DFT results

Formula  Symmetry  Case  Theory  Remark  Formation enthalpy [eV]
Ta2V3Co  R-3m  neutral Co-on-V antisite, 24-atom cell, from the pure elements  MS-B86bl  doubtful: it includes the strain energy of another functional's geometry  -0.23
B2 WMo  Pm-3m  neutral V(Mo), 32-atom simulation cell, W-rich chemical potentials  MACE-MPA-0 (machine-learned potential)  -  3.58
AgMnBr3  C2/m  neutral V(Br) (site 2 of 2), pure-element reservoirs, 30-atom supercell  HSE06  doubtful: it includes the strain energy of another functional's geometry  3.07
Ga4Al4N7P  Cm  neutral Ga(Al) (site 4 of 4), pure-element reservoirs, 32-atom supercell  r²SCAN  -  1.89
Hf3Zr3Nb2N8  C2/m  neutral N vacancy (site 3 of 4), 48-atom cell, from the pure elements  r²SCAN  -  3.67
Mn2Rh6B  Fm-3m  neutral V(B), pure-element reservoirs, 36-atom supercell  r²SCAN  -  1.40
SrRuO3  R-3c  neutral V(Ru), pure-element reservoirs, 30-atom supercell  r²SCAN  -  2.14
BaCaCuAl  R3m  neutral V(Al), pure-element reservoirs, 28-atom supercell  MACE-MPA-0 (machine-learned potential)  -  0.79
Ca2MgCu2  P-3m1  neutral N(i), pure-element reservoirs, 30-atom supercell  r²SCAN  doubtful  -1.74
Ti3TaN  Pm-3m  neutral N vacancy, 40-atom cell, from the pure elements  HSE06  doubtful: it includes the strain energy of another functional's geometry  4.45
CuSnBiSe3  P21/m  neutral V(Sn), pure-element reservoirs, 24-atom supercell  r²SCAN+rVV10  -  0.71
TiNbC  R3m  neutral Ti interstitial, 24-atom cell, from the pure elements  HSE06  doubtful: it includes the strain energy of another functional's geometry  4.68